[HSE06 on r2SCAN geometries] SiC (space group P6_3mc, #186), two-layer Shockley-type stacking fault with the Zhdanov sequence (6,2) on (0001), n-type 4H, Zhdanov symbol counted toward the Si-face, n = 2×10²⁰ cm⁻³ free carriers (remark: not checked against measurements): fault energy = -65.0 mJ/m²
[rev-vdW-DF2//r2SCAN+rVV10] Mo (110), bare, reaction Mo(PhEt)2 → C16H19Mo* + H* (by C-H scission; Mo(PhEt)2 = bis(ethylbenzene)molybdenum) at a full inhibitor layer of 3-hexyne (bound by hexyne → C6H9* + ½ H2; 3.3 per nm²), less one molecule per cell,, 1.54 nm² periodic slab model (remark: not checked against measurements): activation barrier (from the adsorbed state) = 0.87 eV
[rev-vdW-DF2//r2SCAN+rVV10] amorphous SiO2 with 4.1 OH/nm², reaction [C6H4N3]* + Hf(NMe2)4 → NMe2* + [C6H4N3]Hf(NMe2)3 (Hf(NMe2)4 = tetrakis(dimethylamido)hafnium) at a full inhibitor layer of benzotriazole (bound by benzotriazole + OH* → C6H4N3* + H2O; 2.1 per nm²), 1.45 nm² periodic slab model (remark: not checked against measurements; an unconfirmed saddle; one patch of a glass that a learned potential made; the slab has a lower form): transition-state energy (relative to the separated reactants) = 0.21 eV, activation barrier (from the adsorbed state) = 0.99 eV
[r2SCAN+rVV10] a 4-layer stack of InSe in AbbA BccB CbbC AccA stacking, sites lettered from the bottom, anions in capitals (remark: not checked against measurements): mean electrostatic potential at layer 2's atoms minus layer 1's (from the bottom) = 11.5 mV, electron transfer upward from layer 1 to layer 2 = 0.22 ×10¹² cm⁻², mean electrostatic potential at layer 3's atoms minus layer 2's (from the bottom) = 0.0 mV, electron transfer upward from layer 2 to layer 3 = 0.00 ×10¹² cm⁻², mean electrostatic potential at layer 4's atoms minus layer 3's (from the bottom) = -11.5 mV, electron transfer upward from layer 3 to layer 4 = -0.22 ×10¹² cm⁻²
[r2SCAN+rVV10] Au(111) bearing 0.9 terrace F per nm², etch step *Au + *F → AuF(g) (the Au is an adatom, and takes F from the terrace), in-plane supercell area: 1.16 nm2: Au-F distance at the transition state (a bond that the reaction forms) = 2.70 Å, Au-F distance at the transition state (a bond that the reaction breaks, shorter of two) = 2.20 Å, Au-F distance at the transition state (a bond that the reaction breaks, longer of two) = 2.71 Å, lower bound on the transition state's imaginary frequency = 79 cm-1
[DFT (r2SCAN)] Si at the symmetric [1-100] tilt grain boundary with (11-22) boundary plane in hcp Ru, solute on the Ru site 1.2 Å away from the interface plane, boundary area of 0.95 nm² per solute atom (remark: this method missed its lab check): segregation energy from a substitutional site in bulk Ru (negative if bound) = -0.33 eV
[scalar-relativistic r2SCAN] free pair of neutral bromine and yttrium atoms, unrestricted formalism, lowest electronic state obtained: net number of unpaired spins (0.7 Å apart) = 0.00, net number of unpaired spins (0.8 Å apart) = 0.00, net number of unpaired spins (0.9 Å apart) = 0.00, net number of unpaired spins (1 Å apart) = 2, net number of unpaired spins (1.1 Å apart) = 2, net number of unpaired spins (1.2 Å apart) = 4
[LAK on r2SCAN geometries] reduced-density amorphous InGaZnO4 (ρ = 4.75 g cm⁻³), Zn atom (neighbours O at 1.89, 1.91 and 1.93 Å; nearest metal In at 3.22 Å; 3.29 Å from the defect) at interstitial H (charge +1; as a hydroxyl; nearest metals Zn at 2.4 Å, Ga at 2.5 Å, Zn at 2.7 Å, Zn at 3.3 Å and Zn at 3.3 Å) (remark: such values missed their lab check; a learned potential made the glass; includes a lasting rearrangement of the glass): quadrupole coupling C_Q of ⁶⁷Zn = 50.6 MHz, field-gradient asymmetry η = 0.17
[HSE06 (relaxed in HSE06)] an O vacancy in amorphous In-Ga-Zn oxide (In:Ga:Zn = 5:1:6), 162-atom sample no. 6 (remark: a learned potential made the glass; not checked against measurements; the RPA puts such levels lower in energy): transition level below conduction band (+2/0, between each charge's most stable site) = -0.20 eV
[DD-r2SCAN] alpha-Al2O3 (space group R-3c), Sb on Al's site, net spin 1 μB at charge -1 and 0 μB at charge -2: mass-weighted displacement ΔQ between the charge states (-1/-2) = 2.65 amu^½ Å, largest displacement of an atom between the charge states (-1/-2) = 0.31 Å
[B2GP-PLYP-D3(BJ)//ωB97X-D3(BJ)] gas-phase dissociative ionization e⁻ + BHMe → BH + CH3⁺ + 2 e⁻ (remark: not checked against measurements): thermochemical threshold energy at 0 K = 13.42 eV
[RPBE//r2SCAN+rVV10] fluorinated monoclinic ZrO2(-111), with 18.0 F per nm², ligand transfer F* + AlCl(CH3)2 → CH3* + AlFCl(CH3), which hands CH3 to a top Zr atom (originally bonded to 5 F and 3 O), 1.33 nm² cell (remark: r2SCAN+rVV10 missed its lab check on barriers; a higher saddle may lie on the way; a lower path may exist; the barrier may be largely the molecule's release from another site; the starting site has a lower form; the surface is metastable, as it has a lower form): activation barrier (from the adsorbed state) = 1.22 eV, transition-state energy (relative to the separated reactants) = 1.18 eV, reverse barrier (from the adsorbed products) = 0.83 eV, overall barrier (largest rise from any state to a later one, desorption included) = 1.22 eV
[LAK on r2SCAN geometries] Ge (Fd-3m) with Bi on 0.463% of the Ge sites (2.0×10²⁰ cm⁻³), periodic array of neutral dopants, at the undoped r2SCAN lattice, no spin-orbit coupling, conduction band edge taken at L (remark: not checked against measurements): Fermi level above the conduction band edge (undoped host with as many electrons in rigid bands) = 0.194 eV, density of states at the Fermi level (undoped host with as many electrons in rigid bands) = 1.6e+21 per eV per cm³
[HSE06-D3(BJ)//r2SCAN+rVV10] amorphous HfO2 with 6.7 OH/nm², reaction Hf(NEtMe)4 → HfC12H32N4(H)* (in which the surface's O-H bond parts, with what it took from the surface in brackets; Hf(NEtMe)4 = tetrakis(ethylmethylamido)hafnium) at a full inhibitor layer of (dimethylamino)trimethylsilane (bound by SiMe3(NMe2) + H* → SiC3H9* + C2H7N; 2.5 per nm²), less one molecule per cell,, 1.19 nm² periodic slab model (remark: not checked against measurements; crowded by its periodic images; one patch of a glass that a learned potential made): activation barrier (from the adsorbed state) = 0.83 eV
[DFT-PBEsol] a 5-atom Al cluster on monolayer MoS2, lowest form found, unreacted with the surface (remark: the same calculation in r2SCAN+rVV10 missed its lab check; a larger cell may hold a lower, longer shape): binding energy per atom against isolated adatoms (positive if bound) = 0.72 eV, energy to detach one atom as an isolated adatom = 0.93 eV, energy per atom relative to the bulk metal = 1.44 eV, binding energy per atom against free atoms (positive if bound) = 2.37 eV, energy to split into adsorbed clusters of 3 and 2 atoms = 1.85 eV
[hybrid DFT (HSE06)] HfZrO4 (space group Pc), Cu on Hf's site, polar orthorhombic phase, Hf and Zr in alternate (001) planes, charge +1, spin 2, about C1 symmetry, nucleus: O with 1 Cu at 1.94 Å and 2 Zr at 2.04 to 2.16 Å, 1.94 Å from the atom with the most spin (remark: this charge is never the stable one; a lower, rearranged state exists): isotropic ¹⁷O hyperfine coupling a = -14.7 MHz, axial ¹⁷O hyperfine coupling b (A∥ = a + 2b) = -10.6 MHz, quadrupole coupling eQVzz/h of ¹⁷O = -6.04 MHz, field-gradient asymmetry η = 0.38, net spin on the atom (in its Voronoi cell) = 0.257 electrons, net s spin on the atom (in its PAW sphere) = 0.009 electrons